When P$_3$O$_4$F$_5$ in P1 is calculated with r2SCAN+D4, the mass per unit volume is 2.41 g cm⁻³ and the energy above the convex hull of competing phases is 34 meV/atom.